Simulation summary

PBEsol run on HfNbCN (P3m1) finished: average DOS within approximately ±0.4 eV of the Fermi level = 0.198 states/eV per atom